Calculated properties

Within DFT (PBE), the (10-10) surface plane of VMoAs2 in P-3m1 (5.7 Å film) is found to have a surface formation energy of 1.12 J/m2.
The (100) surface plane of Cd5Se4Te in I-4m2 (4.5 Å film) was studied in DFT (PBE), where its surface formation energy equals 0.20 J/m2.
The (010) surface plane of AuCu3Sn4 in C2/m (10.5 Å film) was studied in r2SCAN meta-GGA (remark: doubtful: it includes the strain energy of another functional's geometry), where its surface formation energy equals 0.84 J/m2.
Within DFT (PBEsol), the (001) surface of PtCu2 in I4/mmm (4.9 Å film) is found to have a surface formation energy of 1.87 J/m2.